Relaxed structures from a DFT study of Sc on Si's site next to interstitial O in SiC (P63mc); 4H polytype, on the Si site with 4 C at 1.88 to 1.89 Å

They can include metastable forms, forms that only their symmetry keeps from distorting, and reference structures, such as a clean host or a free molecule. Many lattices were held, and may come from another functional. Learned potentials proposed many of the starting structures, and made any amorphous part.

A supercell with the defect (80 C, 1 O, 1 Sc and 79 Si atoms, charge -3), relaxed in r2SCAN:
161
Lattice="-6.1558 10.6622 0 7.6948 -2.6655 -10.0772 -12.3116 -5.3311 0" pbc="T T T"
Si -3.065 -5.351 -10.076
Si -3.089 5.331 -10.075
Si -0.033 5.332 -10.075
Si -7.616 2.629 -10.042
Si -4.692 2.636 -10.037
O -6.152 1.842 -9.407
C -6.155 -5.326 -8.191
C -3.082 -5.312 -8.184
C -7.703 -2.679 -8.197
C -4.608 -2.67 -8.191
C -1.541 -2.66 -8.19
C 1.535 -2.665 -8.188
C 4.61 -2.656 -8.192
C -9.239 0.004 -8.199
C -3.072 0.007 -8.184
C 0.009 0 -8.185
C 3.074 -0.008 -8.189
C -10.799 2.665 -8.189
C -1.513 2.665 -8.182
C 1.544 2.664 -8.195
C -6.159 5.327 -8.192
C -0.009 5.331 -8.185
C -3.071 5.358 -8.181
C -7.809 2.728 -8.097
C -4.501 2.73 -8.089
C -6.154 -0.085 -7.941
Si -6.156 1.777 -7.651
Si -4.613 -6.217 -7.566
Si -3.085 -3.551 -7.56
Si -0.009 -3.563 -7.568
Si -6.153 -3.541 -7.569
Si -1.543 -0.882 -7.559
Si 1.537 -0.891 -7.558
Si 4.62 -0.885 -7.561
Si 0.01 1.78 -7.56
Si 3.081 1.775 -7.57
Si -1.545 4.442 -7.557
Si 1.545 4.448 -7.568
Si -3.076 7.118 -7.558
Si -0.012 7.112 -7.562
Si -7.693 -0.898 -7.532
Si -4.62 -0.898 -7.521
Si -9.256 1.785 -7.545
Si -3.053 1.788 -7.531
Si -7.718 4.451 -7.536
Si -4.601 4.455 -7.538
C -7.693 -6.218 -5.669
C -9.237 -3.553 -5.68
C -3.081 -3.555 -5.659
C -6.156 -3.539 -5.675
C -10.779 -0.892 -5.671
C -1.53 -0.889 -5.657
C 1.538 -0.89 -5.669
C -12.319 1.778 -5.666
C -9.239 1.762 -5.656
C -6.154 1.794 -5.658
C 0.004 1.776 -5.66
C -10.771 4.443 -5.672
C -1.546 4.441 -5.661
C -6.168 7.106 -5.676
C -3.077 7.115 -5.663
C -7.73 -0.895 -5.638
C -4.582 -0.9 -5.619
C -3.064 1.768 -5.634
C -7.699 4.457 -5.64
C -4.625 4.46 -5.645
Si -6.152 -5.317 -5.052
Si -6.157 0.013 -5.078
Si 3.079 0.008 -5.051
Si -10.763 2.658 -5.053
Si -4.631 7.99 -5.057
Si -10.768 -2.666 -5.039
Si -7.702 -2.652 -5.047
Si -4.613 -2.663 -5.024
Si -1.544 -2.667 -5.039
Si -9.242 -0.003 -5.027
Si -3.066 -0.004 -5.015
Si 0.006 -0.001 -5.032
Si -13.851 2.67 -5.015
Si -7.683 2.66 -5.049
Si -4.628 2.663 -5.048
Si -1.537 2.665 -5.027
Si -9.237 5.332 -5.028
Si -6.163 5.334 -5.029
Si -3.088 5.333 -5.039
Si 0.001 5.329 -5.047
C -9.233 -5.314 -3.19
C -10.767 -2.667 -3.154
C -7.696 -2.646 -3.182
C -12.298 -0.007 -3.172
C -6.155 0.002 -3.161
C -10.752 2.654 -3.192
C -7.693 2.666 -3.15
C -3.089 5.324 -3.166
C -12.312 5.352 -3.189
C -7.706 7.993 -3.15
C -4.646 7.98 -3.195
C -4.622 -2.669 -3.14
C -9.236 0.003 -3.142
C -3.069 0.001 -3.13
C 0.005 -0.002 -3.144
C -13.851 2.667 -3.119
C -4.612 2.665 -3.149
C -1.53 2.668 -3.14
C -9.245 5.33 -3.139
C -6.164 5.33 -3.141
Si -7.694 -4.416 -2.551
Si -10.757 -4.445 -2.494
Si -12.298 -1.776 -2.509
Si -9.229 -1.775 -2.519
Si -6.16 -1.771 -2.525
Si -3.087 -1.779 -2.509
Si -13.849 0.845 -2.52
Si -10.773 0.895 -2.523
Si -7.69 0.889 -2.524
Si -4.621 0.887 -2.523
Si -1.53 0.889 -2.506
Si -9.23 3.548 -2.513
Si -6.153 3.548 -2.52
Si -15.447 3.575 -2.545
Si -12.254 3.58 -2.542
Si -3.079 3.551 -2.512
Si -10.787 6.218 -2.486
Si -7.705 6.216 -2.511
Si -4.619 6.22 -2.525
Si -6.163 8.878 -2.514
C -15.665 3.65 -0.772
C -12.03 3.661 -0.77
C -13.85 0.625 -0.714
C -13.849 6.336 -0.725
C -10.766 -4.431 -0.613
C -12.28 -1.807 -0.618
C -9.237 -1.758 -0.624
C -6.155 -1.759 -0.626
C -10.768 0.891 -0.628
C -7.688 0.891 -0.623
C -4.623 0.88 -0.625
C -1.537 0.889 -0.617
C -6.137 3.549 -0.624
C -3.097 3.511 -0.62
C -9.168 3.551 -0.618
C -10.771 6.246 -0.606
C -7.7 6.219 -0.619
C -4.623 6.211 -0.632
C -9.252 8.894 -0.618
C -6.223 8.879 -0.622
Sc -13.848 2.682 -0.089
Si -13.841 -2.665 -0.005
Si -7.697 -2.65 -0.022
Si -12.311 -0.029 -0.012
Si -9.239 0.007 -0.006
Si -6.156 -0.003 -0.003
Si -3.078 0.003 -0.004
Si -4.616 2.647 -0.002
Si -10.73 2.687 -0.021
Si -7.667 2.666 0.001
Si -18.451 5.333 -0.005
Si -9.25 5.334 0
Si -6.155 5.33 -0.007
Si -3.076 5.295 -0.017
Si -4.662 8.011 -0.029
